r2SCAN+rVV10//rev-vdW-DF2 predicts that CHNH2* dissociating to CNH2* + H* on Al/Cu-terminated η2-CuAl(001) (b < c < a) (remark: the same calculation in rev-vdW-DF2 missed its lab check) has an activation barrier from the adsorbed reactant of 1.63 eV.
r2SCAN+rVV10//rev-vdW-DF2 predicts that the dissociation of SiCl4* into SiCl3* and Cl* on the Si-terminated NiSi2(111) surface precovered with 13.0 Si atoms/nm² (1.15 nm² cell) (remark: the same calculation in rev-vdW-DF2 missed its lab check on clean surfaces' barriers; the saddle is mainly another motion than the bond's breaking) has an activation barrier from the adsorbed reactant of 0.57 eV, an energy of the transition state relative to the gas-phase reactant of 0.10 eV and an energy of the transition state less that on the clean surface, both relative to the gas of -0.27 eV.